Compound	Case	Theory	Remark	Result
(2×1)-reconstructed Si(100) carrying one Cl on every dimer atom	etch step (*Ge)2(*SiCl)SiCl + Cl(g) → (*Ge)2SiCl2 + *SiCl• (Cl• breaking the Si-Si dimer bond; Ge in place of two of the site's Si neighbours), 1.18 nm² surface cell	r²SCAN+rVV10	without the halogen atom's spin-orbit coupling	change in zero-point energy on adsorption, before reaction 0.01 eV
hydroxylated monoclinic HfO2(-111), with 2.3 terminal OH and 2.3 bridging OH per nm²	reaction O-HfCl3* + H2O → O-HfCl2(OH)* + HCl (co-reactant's ligand exchange; following O-H* + HfCl4 → O-HfCl3* + HCl; the grafted Hf is bonded to two O and one OH of the surface), 1.31 nm² cell	r²SCAN+rVV10	-	zero-point vibrational contribution to ΔE_ads in the pre-reaction state 0.12 eV; change in the reaction energy on including ZPE, for separated reactants going to separated products -0.04 eV
(2×1)-reconstructed Ge(100) carrying one Cl on every dimer atom	etch step Cl2(g) → Cl (held as an anion, near the surface but with no covalent bond to it) + Cl (on the site's own Ge and its neighbour Ge), with the surface's Ge-Ge parted (the first reaction of Cl2 near the Ge-Ge back bond of (*Ge)2(*GeCl)GeCl), 1.28 nm² surface cell	r²SCAN+rVV10	-	change in zero-point energy on adsorption, before reaction 0.01 eV; ZPVE correction to ΔE_rxn (product relative to separated reactants) 0.02 eV
amorphous SiO2 with 1.4 free OH per nm²	etch step (*O)3Si(OH) + HF(g) → (*O)3SiF + H2O(g) (HF replacing OH), at the Si that starts bonded to O at 1.62, O at 1.64, O at 1.64 and O at 1.66 Å, whose 1.62 Å bond breaks, 1.45 nm² cell	r²SCAN+rVV10	one patch of a glass that a learned potential made; one site of one small amorphous model; the surface is metastable, as it has a lower form	vibrational zero-point correction to ΔE_ads of the unreacted molecule 0.09 eV
α-AlF3(01-12) at the pentacoordinated surface site	ligand transfer F* + AlCl3 → Cl* + AlFCl2, which hands Cl to a top Al atom (originally bonded to 5 F), 1.92 nm² surface cell	r²SCAN+rVV10	-	change in zero-point energy on adsorption, before reaction 0.06 eV
Si0.5Ge0.5(100)-(2×1), with one F on each dimer atom	etch step F2(g) → F (on a further Ge) + F (on a further Si), with the surface's Si-Ge and Ge-F parted (the first reaction of F2 near the Si-Si back bond of (*Si)SiF3; once the site has reacted with 2 F2), at a site where one Si atom starts bonded to Si at 2.34, Si at 2.36, Si at 2.38, Ge at 2.40 Å, 1.22 nm² cell	r²SCAN+rVV10	one random arrangement of the alloy	change in zero-point energy on adsorption, before reaction 0.03 eV; ZPVE correction to ΔE_rxn (product relative to separated reactants) 0.05 eV
fluorinated anatase TiO2(001), with 4.7 terminal F per nm²	etch step HBr(g) → Br (on 1 Ti) + H (on 1 O) (HBr splitting its H-Br bond, starting over Ti and O), 1.28 nm² cell	r²SCAN+rVV10	-	change in zero-point energy on adsorption, before reaction 0.03 eV; ZPVE correction to ΔE_rxn (product relative to separated reactants) 0.12 eV
H-covered 4H-SiC(0001)	reaction SiH4(g) + H* → SiH3* + H2(g) (exchange with a surface group; the molecule's Si atom gives one of its own H atoms to the leaving group, and takes the surface's) at a surface Si atom, 0.98 nm² cell	r²SCAN+rVV10	-	zero-point vibrational contribution to ΔE_ads in the pre-reaction state 0.02 eV; change in the reaction energy on including ZPE, for separated reactants going to separated products -0.16 eV